cyclo[C(O)CCHCHCHCCHCH] adsorbed on Rh(100) by RPBE//rev-vdW-DF2 (remark: the same calculation in rev-vdW-DF2 missed its lab check) → ΔE_f (vs. H2O(g), CH4(g), H2(g)) 11.46 eV
the reaction SiH3CH3* → CH3* + SiH3* on Si-terminated PtSi(011) (axes b < a < c) precovered with 3.8 CH3 per nm², 1.58 nm² cell by r²SCAN+rVV10//rev-vdW-DF2 (remark: not checked against measurements) → reaction energy for separately adsorbed reactants and products -1.52 eV
hexagonal TaB2 (P6/mmm, no. 191), carbon interstitial (C_i), another low site, C next to 2 B, 1.03 Å from the nearest ideal B site by r²SCAN (remark: the real crystal is probably full of vacancies, unlike this ideal one) → closest C-B contact 1.50 Å
clean Ge(001)-2×1, strained by −3.0% in its plane, neutral Te atom on Ge's site, 1.20 nm² cell by r²SCAN+rVV10 → mean Te–host bond distance with Te in the 2nd atomic layer 2.69 Å, mean nearest-neighbour Te–host distance in the third atomic layer, below a dimer row 2.79 Å, mean bond length of Te to its host neighbors in the fourth layer, inter-row site 2.71 Å, average Te–host bond length for Te in the sixth atomic layer 2.68 Å, ⟨d(Te–host)⟩, layer 9 2.70 Å
a-InZnO (In:Zn = 1:3), Zn atom (bonded to 4 O; 3.99 Å from the defect) at an O vacancy with one H 3.5 Å away (charge -1; as H on metal; the missing O was bonded to 1 In and 3 Zn; the metals nearest to the vacant site are Zn at 1.5 Å, Zn at 2.0 Å, Zn at 2.1 Å, In at 2.1 Å and In at 3.5 Å) by HSE06 on r²SCAN geometries (remark: such values missed their lab check; a learned potential made the glass; it may ionize in a larger cell; metals trap two of the electrons, and in HSE06 such forms are almost never as stable as charge +1; the sign means little, as η is near 1) → zinc-67 quadrupolar coupling C_Q -12.6 MHz
gaseous AlF3(NHMe2), name: (dimethylamine)trifluoroaluminium by G0W0@ωB97X-D3(BJ)//ωB97X-D3(BJ) (remark: not checked against measurements) → binding energy of the occupied level numbered 2 from the HOMO, degenerate sets counted once 13.8 eV, binding energy of the occupied level numbered 3 from the HOMO, degenerate sets counted once 14.1 eV, binding energy of the occupied level numbered 4 from the HOMO, degenerate sets counted once 14.5 eV, binding energy of the occupied level numbered 5 from the HOMO, degenerate sets counted once 14.7 eV, binding energy of the occupied level numbered 6 from the HOMO, degenerate sets counted once 14.7 eV, binding energy of the occupied level numbered 7 from the HOMO, degenerate sets counted once 15.2 eV
gas-to-solid reaction Mo(N(CH3)2)4(g) + 4 Si2Cl6(g) → MoSi2(s) + 6 SiCl4(g) + 4 CH3NCH2(g) + 2 H2(g) by ωB97M-V with measured sublimation enthalpies and rev-vdW-DF2's formation energy of the solid (remark: this method missed its lab check) → ΔH_r at 298 K -0.35 eV
gaseous Al(OAc), name: (acetato)aluminium by binary-encounter-Bethe (BEB) theory on G0W0 levels//ωB97X-D3(BJ) (remark: not checked against measurements) → electron collisional ionisation rate coefficient in a Maxwellian plasma with kT_e = 2 eV 5.5e-16 m³/s, electron collisional ionisation rate coefficient in a Maxwellian plasma with kT_e = 3 eV 3.3e-15 m³/s, electron collisional ionisation rate coefficient in a Maxwellian plasma with kT_e = 5 eV 1.7e-14 m³/s, electron collisional ionisation rate coefficient in a Maxwellian plasma with kT_e = 10 eV 8e-14 m³/s
RuO2 (P42/mnm), rutile-type structure, in tension along [001], other stresses relaxed by GGA-PBEsol (remark: the same calculation in r2SCAN missed its lab check; in r2SCAN an instability sets in before the peak) → ideal tensile strength (first maximum of the true stress) 58.5 GPa
Ti2AlN (P63/mmc), Sb migration by the vacancy mechanism, on Al's site, paired with a vacancy of Al by PBEsol on r²SCAN geometries (remark: not checked against measurements) → solute–vacancy binding energy (positive = attractive) 0.40 eV
α-cristobalite SiO2(101) with 4.9 single silanols per nm², band of the wag of CH2 bonded to C and O (the higher in wavenumber of 2 such; one mode per cell) at the reacting site after the step O-HfCl3* + glycol → O-HfCl2(OCH2CH2OH)* + HCl (earlier: HfCl4 binds at O-H and loses Cl as HCl), 1.6 nm² cell by GGA-PBEsol (remark: not checked against measurements; another conformer than in r2SCAN+rVV10; the product may have lower forms) → IR intensity per cell with the field normal to the surface 0.9 km/mol
a Ga vacancy with added 3 H near the interface of Al2O3 on GaN(0001), 3.4 Å into the GaN from interface 1, the Ga face, (0001), of GaN against Al2O3 by r²SCAN (remark: one site in one model; one charge is only metastable; the same calculation in HSE06 missed its lab check) → +2/+1 trap level above the GaN valence band edge -0.13 eV
Pca2₁ HfO2 with 6.25% Na on cation sites, compensated by vacancies on 4.69% of O sites, stress-free, one quasi-random Hf30Na2O61 cell by HSE (remark: not checked against measurements; the polar phase is strongly distorted) → direction-averaged optical permittivity 4.24
the gas-phase dissociation MoCpMe2 → MoMe2 + Cp by CCSD(T)//ωB97X-D3(BJ) (remark: not checked against measurements; a ground state's spin is unsure) → BDE(0 K) 3.47 eV
LiNbO3-type LiTaO3, substitutional phosphorus on the tantalum site (PTa) by G₀W₀@r²SCAN + r²SCAN relaxation energies (remark: the host's gap is unsure; the carriers probably lie mostly on the host's atoms; not converged with the cell's size; not checked against measurements) → (2+/0) CTL above the VBM 1.79 eV
CoSi2(111) (bare, Si-Co-Si termination), Al atom (in AlCl2; bonded to 2 Cl, and to Co of the surface) of reacted AlMeCl2 (split into AlCl2 (on Co) and CH3 (on Si)), coverage 0.91 per nm² by r²SCAN ΔSCF on r²SCAN+rVV10 geometries (remark: not checked against measurements; other products may be lower) → core-level Al 2p3/2 binding-energy shift (relative to Al bonded to C and 2 Cl in gaseous AlMeCl2, after adding the adsorbate-free surface's work function) -2.71 eV, initial-state part of the Al 2p3/2 shift (relative to Al bonded to C and 2 Cl in gaseous AlMeCl2, after adding the adsorbate-free surface's work function) 0.30 eV, final-state (screening) part of the Al 2p3/2 shift (relative to Al bonded to C and 2 Cl in gaseous AlMeCl2, after adding the adsorbate-free surface's work function) -3.01 eV
the transition state of the gas-phase protolysis Rh(NH2)F5 + NH3 → Rh(NH2)2F4 + HF, doublet path by ωB97X-D3(BJ) → incipient H–F bond distance 1.07 Å, Mayer bond order (MBO) of the H–F bond being formed 0.61
perovskite SrHfO3 with 2 K for Sr and 1 O vacancy in 8 formula units, lowest arrangement found, stress-free, space group Pm, pseudocubic axes a ≤ b ≤ c, single domain at 0 K and fixed strain by r²SCAN+rVV10 with PBEsol's Born charges and ε∞ (remark: this method missed its lab check) → mean zero-frequency dielectric permittivity ε(0) 25.3, static κ along the a axis 26.2, total (electronic + ionic) dielectric constant along b 24.9, ε_c(0) 24.9
4H-SiC, fluorine–magnesium defect pair (FC–MgSi), 4H polytype, charge -1, Cs symmetry, atom: the defect's F, with 1 Si and 1 Mg as neighbours by r²SCAN → single-atom spring constant k_max along the stiffest direction with all other atoms clamped 30.3 eV/Å², middle eigenvalue of the on-site force-constant matrix with all other atoms held fixed 6.22 eV/Å², on-site IFC (softest axis, other atoms fixed) 3.56 eV/Å²
4H-SiC (P63mc) with a substitutional Tl concentration of 3.0×10²¹/cm³ (6.25% of C lattice sites), periodic array of neutral dopants, site beside 4 Si (hexagonal), at the undoped r2SCAN lattice, site symmetry 3m, no spin-orbit coupling by TASK on r²SCAN geometries (remark: not checked against measurements; the structure may be peculiar to so small a cell; another form is close in energy, and other methods may prefer it; the conduction band edge is ill-defined) → conduction band edge shift ΔE_c on doping (lowest split level) -3.104 eV, spectral weight of the lowest level of the split conduction band edge 9 %, conduction band edge shift ΔE_c on doping (second-lowest split level) -0.059 eV, unfolded spectral weight of the second-lowest component of the split conduction band minimum 13 %, shift ΔE of the third-lowest CBM-derived level upon doping 0.320 eV, spectral weight of the third-lowest level into which the conduction band edge splits 44 %
amorphous indium gallium zinc oxide with an atomic ratio of In:Ga:Zn = 10:1:1, O atom (bonded to 4 In; 3.44 Å from the defect) at an O vacancy (charge +2; the missing O was bonded to 2 In and 1 Zn; nearest metals Zn at 1.7 Å, In at 2.5 Å, In at 2.6 Å, In at 3.4 Å and In at 3.5 Å) by LAK on r²SCAN geometries (remark: such values missed their lab check; a learned potential made the glass; the sign means little, as η is near 1) → C_Q (e²qQ/h) of ¹⁷O 1.65 MHz
bare Co(0001), reaction OMe* → H2C=O* + H* (ligand's decomposition on a metal; following MeOH → OMe* + H), 0.84 nm² cell by r²SCAN+rVV10 (remark: not checked against measurements) → reaction energy 0.60 eV, E_rxn to the product, at the best site located 0.45 eV
cubic Y2O3 (Ia-3), N on O's site next to N on O's site, charge +1, spin 1/2, about C2 symmetry, nucleus: O with 4 Y at 2.25 to 2.32 Å, 3.56 Å from the atom with the most spin, mean of 2 alike by HSE → ¹⁷O A_iso -0.24 MHz, ¹⁷O anisotropic HFCC A_aniso (A∥ = A_iso + 2A_aniso) 0.37 MHz, ¹⁷O C_Q -0.59 MHz, EFG asymmetry (V_xx − V_yy)/V_zz 0.59, ∫(ρ↑ − ρ↓) dV over the atom's Voronoi cell 0.002 electrons, PAW-sphere p spin population of the atom 0.001 electrons
reaction CH2OH* → CH2* + OH* on Al/Cu-terminated θ-CuAl2(101) by optB88-vdW//rev-vdW-DF2 (remark: not checked against measurements) → reaction energy for separately adsorbed reactants and products -1.14 eV